pyrite-type RuS₂ was studied in DFT (r2SCAN), where its mean atoms-in-molecules (AIM) basin volume for Ru equals 13.7 Å3 and its mean atoms-in-molecules (AIM) basin volume for S equals 15.5 Å3.
Within DFT (r2SCAN), AgBa₄Ge₃ in Pmm2, #25 is found to have a mean atoms-in-molecules (AIM) basin volume for Ba of 32.4 Å3, a mean atoms-in-molecules (AIM) basin volume for Ag of 35.5 Å3 and a mean atoms-in-molecules (AIM) basin volume for Ge of 36.7 Å3.
Within r2SCAN+rVV10, Cu₂As₂Se₅ in C2/m, #12 is found to have a mean atoms-in-molecules (AIM) basin volume for Cu of 13.2 Å3, a mean atoms-in-molecules (AIM) basin volume for As of 22.7 Å3 and a mean atoms-in-molecules (AIM) basin volume for Se of 27.1 Å3.
Within r2SCAN+rVV10, Sn₃As₄ in C2/m, #12 is found to have a mean atoms-in-molecules (AIM) basin volume for Sn of 23.4 Å3 and a mean atoms-in-molecules (AIM) basin volume for As of 27.2 Å3.
Within r2SCAN+U, WMnCoO₆ in P3̄1c, #163 is found to have a mean atoms-in-molecules (AIM) basin volume for Co of 9.4 Å3, a mean atoms-in-molecules (AIM) basin volume for Mn of 6.6 Å3, a mean atoms-in-molecules (AIM) basin volume for W of 8.5 Å3 and a mean atoms-in-molecules (AIM) basin volume for O of 11.7 Å3.
Within DFT (r2SCAN), CaSn2F6 in C2/c is found to have a mean atoms-in-molecules (AIM) basin volume for Ca of 11.6 Å3, a mean atoms-in-molecules (AIM) basin volume for Sn of 22.8 Å3 and a mean atoms-in-molecules (AIM) basin volume for F of 14.2 Å3.
Cu₃Rb₃P₂ in R3̄m, #166 was studied in r2SCAN+rVV10, where its mean atoms-in-molecules (AIM) basin volume for Rb equals 26.8 Å3, its mean atoms-in-molecules (AIM) basin volume for Cu equals 19.3 Å3 and its mean atoms-in-molecules (AIM) basin volume for P equals 30.6 Å3.
HgLaTlTe₃ in Cmcm, #63 was studied in r2SCAN+rVV10, where its mean atoms-in-molecules (AIM) basin volume for Tl equals 31.6 Å3, its mean atoms-in-molecules (AIM) basin volume for La equals 23.2 Å3, its mean atoms-in-molecules (AIM) basin volume for Hg equals 26.4 Å3 and its mean atoms-in-molecules (AIM) basin volume for Te equals 41.6 Å3.
Within DFT (r2SCAN), GaIrRhTa in I4̄m2, #119 is found to have a mean atoms-in-molecules (AIM) basin volume for Ta of 12.3 Å3, a mean atoms-in-molecules (AIM) basin volume for Rh of 16.1 Å3, a mean atoms-in-molecules (AIM) basin volume for Ir of 19.1 Å3 and a mean atoms-in-molecules (AIM) basin volume for Ga of 11.8 Å3.
Within DFT (r2SCAN), La4Ag3In2 in C2/m is found to have a mean atoms-in-molecules (AIM) basin volume for La of 25.4 Å3, a mean atoms-in-molecules (AIM) basin volume for Ag of 27.2 Å3 and a mean atoms-in-molecules (AIM) basin volume for In of 32.9 Å3.
Within DFT (r2SCAN), In₂FeSc₆ in P6̄2m, #189 is found to have a mean atoms-in-molecules (AIM) basin volume for Sc of 14.4 Å3, a mean atoms-in-molecules (AIM) basin volume for Fe of 35.8 Å3 and a mean atoms-in-molecules (AIM) basin volume for In of 40.1 Å3.
Sn₂TeSe₃ in Pmn2₁, #31 was studied in r2SCAN+rVV10, where its mean atoms-in-molecules (AIM) basin volume for Sn equals 17.7 Å3, its mean atoms-in-molecules (AIM) basin volume for Te equals 36.4 Å3 and its mean atoms-in-molecules (AIM) basin volume for Se equals 31.7 Å3.
Within r2SCAN+rVV10, SnPbRb₂Cl₆ in P2₁/c, #14 is found to have a mean atoms-in-molecules (AIM) basin volume for Rb of 28.6 Å3, a mean atoms-in-molecules (AIM) basin volume for Pb of 23.8 Å3, a mean atoms-in-molecules (AIM) basin volume for Sn of 21.7 Å3 and a mean atoms-in-molecules (AIM) basin volume for Cl of 35.4 Å3.
PdSr₂Si₃ in Fmmm, #69 was studied in DFT (r2SCAN), where its mean atoms-in-molecules (AIM) basin volume for Sr equals 19.2 Å3, its mean atoms-in-molecules (AIM) basin volume for Pd equals 26.8 Å3 and its mean atoms-in-molecules (AIM) basin volume for Si equals 24.6 Å3.
Fe₄CuLa₃Sr₂O₁₅ in R3̄m, #166 was studied in r2SCAN+U, where its mean atoms-in-molecules (AIM) basin volume for Sr equals 15.3 Å3, its mean atoms-in-molecules (AIM) basin volume for La equals 17.6 Å3, its mean atoms-in-molecules (AIM) basin volume for Cu equals 7.2 Å3, its mean atoms-in-molecules (AIM) basin volume for Fe equals 6.6 Å3 and its mean atoms-in-molecules (AIM) basin volume for O equals 11.6 Å3.
BaCu4Sn2 in I4/mcm was studied in DFT (r2SCAN), where its mean atoms-in-molecules (AIM) basin volume for Ba equals 26.1 Å3, its mean atoms-in-molecules (AIM) basin volume for Cu equals 15.0 Å3 and its mean atoms-in-molecules (AIM) basin volume for Sn equals 24.7 Å3.
Zn₇Ag₂Mg₃ in R3̄m, #166 was studied in DFT (r2SCAN), where its mean atoms-in-molecules (AIM) basin volume for Mg equals 7.0 Å3, its mean atoms-in-molecules (AIM) basin volume for Ag equals 22.1 Å3 and its mean atoms-in-molecules (AIM) basin volume for Zn equals 18.9 Å3.
Within DFT (r2SCAN), beta-WB in Cmcm is found to have a mean atoms-in-molecules (AIM) basin volume for W of 12.8 Å3 and a mean atoms-in-molecules (AIM) basin volume for B of 7.9 Å3.
In₃PdK₃O₈ in R3̄m, #166 was studied in DFT (r2SCAN), where its mean atoms-in-molecules (AIM) basin volume for K equals 18.1 Å3, its mean atoms-in-molecules (AIM) basin volume for Pd equals 11.5 Å3, its mean atoms-in-molecules (AIM) basin volume for In equals 12.4 Å3 and its mean atoms-in-molecules (AIM) basin volume for O equals 14.4 Å3.
Zn₂La₂Ca in Cmcm, #63 was studied in DFT (r2SCAN), where its mean atoms-in-molecules (AIM) basin volume for Ca equals 16.5 Å3, its mean atoms-in-molecules (AIM) basin volume for La equals 31.1 Å3 and its mean atoms-in-molecules (AIM) basin volume for Zn equals 30.9 Å3.
Within DFT (r2SCAN), MgZn4Ga2 in P-1 is found to have a mean atoms-in-molecules (AIM) basin volume for Mg of 6.8 Å3, a mean atoms-in-molecules (AIM) basin volume for Zn of 15.7 Å3 and a mean atoms-in-molecules (AIM) basin volume for Ga of 22.8 Å3.
C₁₇H₁₁N₂O₄Re in P1̄, #2 was studied in r2SCAN+rVV10, where its mean atoms-in-molecules (AIM) basin volume for N equals 12.5 Å3, its mean atoms-in-molecules (AIM) basin volume for H equals 6.3 Å3, its mean atoms-in-molecules (AIM) basin volume for Re equals 13.5 Å3, its mean atoms-in-molecules (AIM) basin volume for C equals 10.6 Å3 and its mean atoms-in-molecules (AIM) basin volume for O equals 18.7 Å3.
Ag₂PdSr₄ in C2/m, #12 was studied in DFT (r2SCAN), where its mean atoms-in-molecules (AIM) basin volume for Sr equals 27.6 Å3, its mean atoms-in-molecules (AIM) basin volume for Pd equals 50.6 Å3 and its mean atoms-in-molecules (AIM) basin volume for Ag equals 41.7 Å3.
Within DFT (r2SCAN), Ag3BiF8 in P2 is found to have a mean atoms-in-molecules (AIM) basin volume for Ag of 18.3 Å3, a mean atoms-in-molecules (AIM) basin volume for Bi of 18.7 Å3 and a mean atoms-in-molecules (AIM) basin volume for F of 15.9 Å3.